Simulation summary

| formula | space group | case | functional | result |
|---|---|---|---|---|
| Cd2Hg2SeTe3 | #38 | neutral antisite selenium on the mercury sublattice, 32-atom cell, from the pure elements | PBEsol | defect formation enthalpy ΔH_f 1.4 eV |
| MoAl(100) surface | #129 | 6.4 Å film | r2SCAN | work function 4.0 eV |
| Al6As5Se | #12 | - | SOGGA | calculated energy gap 0.0 eV |
| Ti3Co3RuAl | C2221 | - | r2SCAN | D_calc 7.044 g/cm³; mean NN distance 2.539 Å; lattice constant a 5.948 Å; unit-cell edge length b 11.95 Å; cell length c 5.951 Å; average nearest-neighbor distance around Ru (CN = 8) 2.590 Å |